Calculated properties

ReMnB2 in #38
functional: r²SCAN
largest atom-resolved magnetic moment: 2.72 μB
magnetization: 0.00 T
unsigned degree of spin polarisation at E_F: 0.00 %
energy advantage of parallel spin alignment over the best alternative arrangement: -15 meV per magnetic atom

ordered scheelite-type bismuth iron molybdate
functional: HSE06, on the structure from r2SCAN+U
high-frequency dielectric constant: 5.10